Calculated properties

With RPBE, we obtain for Al2O3 (R-3c) (corundum-type structure, in tension along [2-1-13], other stresses relaxed) a true tensile stress (at 1% tensile strain) of 3.59 GPa, a true tensile stress (at 2.5% tensile strain) of 8.52 GPa, a true tensile stress (at 5% tensile strain) of 15.4 GPa, a true tensile stress (at 6.2% tensile strain) of 17.9 GPa, a true tensile stress (at 7.5% tensile strain) of 19.7 GPa and a true tensile stress (at 8.6% tensile strain) of 20.3 GPa. With RPBE, we obtain for a periodically ordered alloy containing 1 Al_Ga per 4 Ga lattice sites in GaAs (F-43m) (neutral Ga3AlAs4 cell of symmetry P-43m, in tension along [111], other stresses relaxed) a true tensile stress (at 1% tensile strain) of 1.13 GPa, a true tensile stress (at 2.5% tensile strain) of 2.74 GPa, a true tensile stress (at 5% tensile strain) of 5.19 GPa, a true tensile stress (at 7.5% tensile strain) of 7.26 GPa, a true tensile stress (at 10% tensile strain) of 8.84 GPa and a true tensile stress (at 12.5% tensile strain) of 9.80 GPa. With RPBE, we obtain for a periodically ordered alloy containing 1 Ga_Si per 16 Si lattice sites in Si (Fd-3m) (neutral Si15Ga cell of symmetry F-43m, in tension along [111], other stresses relaxed) a true tensile stress (at 1% tensile strain) of 1.24 GPa, a true tensile stress (at 2.5% tensile strain) of 3.19 GPa, a true tensile stress (at 5% tensile strain) of 6.56 GPa, a true tensile stress (at 7.5% tensile strain) of 9.84 GPa, a true tensile stress (at 10% tensile strain) of 12.8 GPa and a true tensile stress (at 12.5% tensile strain) of 15.2 GPa. With PBEsol, we obtain for WSi2 (I4/mmm) (C11b structure, in uniaxial strain normal to (100), lateral lattice held) (remark: past the first instability in r2SCAN) a true tensile stress (at 18% tensile strain) of 43.4 GPa, a true tensile stress (at 21% tensile strain) of 43.8 GPa, a true tensile stress (at 24% tensile strain) of 43.6 GPa, a true tensile stress (at 27% tensile strain) of 43.1 GPa and a true tensile stress (at 30% tensile strain) of 42.6 GPa. With RPBE, we obtain for SiC (P63mc) (4H polytype, in tension along [2-1-10], other stresses relaxed) a true tensile stress (at 30% tensile strain) of 53.4 GPa, a true tensile stress (at 32.5% tensile strain) of 53.0 GPa and a true tensile stress (at 35% tensile strain) of 52.3 GPa. Calculations on Cu (Fm-3m) (under a constant hydrostatic pressure of 8 GPa, in tension along [100], other stresses relaxed, stress and strain counted from the hydrostatic state) with PBEsol (remark: past the first instability in r2SCAN) yield a true tensile stress (at 40% tensile strain) of 37.5 GPa, a true tensile stress (at 42.5% tensile strain) of 37.4 GPa, a true tensile stress (at 45% tensile strain) of 37.1 GPa and a true tensile stress (at 47.5% tensile strain) of 36.6 GPa. Calculations on ZnO (P63mc) (wurtzite structure, in tension along [0001], other stresses relaxed) with PBEsol yield a true tensile stress (at 15% tensile strain) of 26.0 GPa, a true tensile stress (at 16.5% tensile strain) of 27.2 GPa, a true tensile stress (at 17.5% tensile strain) of 26.9 GPa, a true tensile stress (at 18.1% tensile strain) of 25.9 GPa, a true tensile stress (at 18.8% tensile strain) of 6.10 GPa and a true tensile stress (at 20% tensile strain) of 4.86 GPa. Calculations on Ta (Im-3m) (in uniaxial strain normal to (111), lateral lattice held) with r²SCAN yield a true tensile stress (at 18% tensile strain) of 28.2 GPa, a true tensile stress (at 21% tensile strain) of 30.3 GPa and a true tensile stress (at 24% tensile strain) of 32.1 GPa. Calculations on TiN (Fm-3m) (in tension along [210], other stresses relaxed) with RPBE yield a true tensile stress (at 1% tensile strain) of 4.38 GPa, a true tensile stress (at 2.5% tensile strain) of 10.2 GPa, a true tensile stress (at 5% tensile strain) of 18.3 GPa, a true tensile stress (at 7.5% tensile strain) of 24.6 GPa and a true tensile stress (at 10% tensile strain) of 28.8 GPa. Calculations on InSb (F-43m) (in tension along [100], other stresses relaxed) with r²SCAN yield a true tensile stress (at 1% tensile strain) of 0.41 GPa, a true tensile stress (at 2.5% tensile strain) of 1.06 GPa, a true tensile stress (at 5% tensile strain) of 2.19 GPa, a true tensile stress (at 7.5% tensile strain) of 3.39 GPa, a true tensile stress (at 10% tensile strain) of 4.58 GPa and a true tensile stress (at 12.5% tensile strain) of 5.78 GPa. Calculations on MoS2 (P63/mmc) (2H polytype, in tension along [2-1-10], other stresses relaxed) with optB88-vdW (remark: the structure may change to another form before the highest stress) yield a true tensile stress (at 14.7% tensile strain) of 15.2 GPa, a true tensile stress (at 15% tensile strain) of 15.4 GPa, a true tensile stress (at 16.2% tensile strain) of 15.7 GPa, a true tensile stress (at 17.5% tensile strain) of 16.1 GPa, a true tensile stress (at 20% tensile strain) of 16.6 GPa and a true tensile stress (at 22.5% tensile strain) of 16.6 GPa. With r²SCAN, we obtain for Ge (Fd-3m) (in tension along [110], other stresses relaxed) a true tensile stress (at 1% tensile strain) of 1.32 GPa, a true tensile stress (at 2.5% tensile strain) of 3.17 GPa, a true tensile stress (at 5% tensile strain) of 5.85 GPa, a true tensile stress (at 7.5% tensile strain) of 8.07 GPa, a true tensile stress (at 10% tensile strain) of 9.79 GPa and a true tensile stress (at 12.5% tensile strain) of 11.2 GPa. With r²SCAN, we obtain for NbAl3 (I4/mmm) (D022 structure, in tension along [110], other stresses relaxed) a true tensile stress (at 1% tensile strain) of 3.09 GPa, a true tensile stress (at 2.5% tensile strain) of 7.25 GPa, a true tensile stress (at 5% tensile strain) of 13.0 GPa, a true tensile stress (at 7.5% tensile strain) of 17.6 GPa, a true tensile stress (at 10% tensile strain) of 21.1 GPa and a true tensile stress (at 12.5% tensile strain) of 23.7 GPa. Calculations on SiO2 (P3121) (α-quartz structure, in uniaxial strain normal to (0001), lateral lattice held) with PBEsol yield a true tensile stress (at 12% tensile strain) of 13.6 GPa, a true tensile stress (at 15% tensile strain) of 19.4 GPa, a true tensile stress (at 18% tensile strain) of 25.0 GPa, a true tensile stress (at 21% tensile strain) of 30.4 GPa, a true tensile stress (at 24% tensile strain) of 35.4 GPa and a true tensile stress (at 27% tensile strain) of 40.1 GPa. Calculations on C (P63/mmc) (graphitic structure, in tension along [2-1-10], other stresses relaxed) with optB88-vdW yield a true tensile stress (at 1% tensile strain) of 9.89 GPa, a true tensile stress (at 2.5% tensile strain) of 23.7 GPa, a true tensile stress (at 5% tensile strain) of 44.3 GPa, a true tensile stress (at 7.5% tensile strain) of 61.6 GPa, a true tensile stress (at 10% tensile strain) of 76.2 GPa and a true tensile stress (at 12.5% tensile strain) of 88.0 GPa. Calculations on InP (F-43m) (in tension along [110], other stresses relaxed) with RPBE yield a true tensile stress (at 30% tensile strain) of 9.76 GPa. With RPBE, we obtain for NiAl (Pm-3m) (under a constant hydrostatic pressure of 4 GPa, in tension along [111], other stresses relaxed, stress and strain counted from the hydrostatic state) (remark: past the first instability in r2SCAN) a true tensile stress (at 15% tensile strain) of 21.2 GPa, a true tensile stress (at 17.5% tensile strain) of 21.9 GPa, a true tensile stress (at 20% tensile strain) of 22.4 GPa, a true tensile stress (at 22.5% tensile strain) of 22.6 GPa, a true tensile stress (at 25% tensile strain) of 22.7 GPa and a true tensile stress (at 27.5% tensile strain) of 22.5 GPa. Calculations on Ir (Fm-3m) (under a constant hydrostatic pressure of 8 GPa, in tension along [100], other stresses relaxed, stress and strain counted from the hydrostatic state) with RPBE (remark: past the first instability in r2SCAN) yield a true tensile stress (at 12.5% tensile strain) of 43.0 GPa, a true tensile stress (at 15% tensile strain) of 46.3 GPa, a true tensile stress (at 17.5% tensile strain) of 48.7 GPa, a true tensile stress (at 20% tensile strain) of 50.1 GPa, a true tensile stress (at 22.5% tensile strain) of 50.7 GPa and a true tensile stress (at 25% tensile strain) of 51.1 GPa. Calculations on an ordered alloy with Sc on 1 of 6 Al sites in AlN (P63mc) (wurtzite structure, neutral Al5ScN6 cell of symmetry P31m, in tension along [0001], other stresses relaxed) with PBEsol yield a true tensile stress (at 15% tensile strain) of 34.7 GPa, a true tensile stress (at 16.8% tensile strain) of 35.5 GPa, a true tensile stress (at 17.5% tensile strain) of 35.6 GPa, a true tensile stress (at 18.1% tensile strain) of 35.3 GPa and a true tensile stress (at 18.8% tensile strain) of 33.7 GPa. Calculations on LiTaO3 (R3c) (LiNbO3-type structure, in uniaxial strain normal to (10-10), lateral lattice held) with PBEsol yield a true tensile stress (at 1.2% tensile strain) of 2.71 GPa, a true tensile stress (at 3% tensile strain) of 6.29 GPa, a true tensile stress (at 6% tensile strain) of 10.8 GPa, a true tensile stress (at 7.5% tensile strain) of 12.3 GPa, a true tensile stress (at 8.2% tensile strain) of 12.6 GPa and a true tensile stress (at 9% tensile strain) of 12.5 GPa. Calculations on GeTe (R3m) (polar rhombohedral structure, in tension along [0001], other stresses relaxed) with RPBE yield a true tensile stress (at 12.5% tensile strain) of 0.63 GPa. Calculations on GaN (P63mc) (wurtzite structure, in tension along [10-10], other stresses relaxed) with PBEsol yield a true tensile stress (at 1% tensile strain) of 2.88 GPa, a true tensile stress (at 2.5% tensile strain) of 7.17 GPa, a true tensile stress (at 5% tensile strain) of 14.1 GPa, a true tensile stress (at 7.5% tensile strain) of 20.6 GPa, a true tensile stress (at 10% tensile strain) of 26.5 GPa and a true tensile stress (at 12.5% tensile strain) of 31.6 GPa. With RPBE, we obtain for Al (Fm-3m) (under a constant hydrostatic pressure of 8 GPa, in tension along [100], other stresses relaxed, stress and strain counted from the hydrostatic state) a true tensile stress (at 1% tensile strain) of 1.01 GPa, a true tensile stress (at 2.5% tensile strain) of 2.50 GPa, a true tensile stress (at 5% tensile strain) of 4.84 GPa, a true tensile stress (at 7.5% tensile strain) of 7.03 GPa, a true tensile stress (at 10% tensile strain) of 9.07 GPa and a true tensile stress (at 12.5% tensile strain) of 10.8 GPa. Calculations on AlAs (F-43m) (in tension along [110], other stresses relaxed) with PBEsol yield a true tensile stress (at 1% tensile strain) of 1.06 GPa, a true tensile stress (at 2.5% tensile strain) of 2.51 GPa, a true tensile stress (at 5% tensile strain) of 4.72 GPa, a true tensile stress (at 7.5% tensile strain) of 6.67 GPa, a true tensile stress (at 10% tensile strain) of 8.38 GPa and a true tensile stress (at 12.5% tensile strain) of 9.80 GPa.